- MoNiGa [#74]: r2SCAN ε1 at 633 nm -0.30, absorptive part ε2 of the complex permittivity for 633 nm light 29
- RhS4 [P21/c]: r2SCAN+rVV10 ε1 at 633 nm 4.3, absorptive part ε2 of the complex permittivity for 633 nm light 12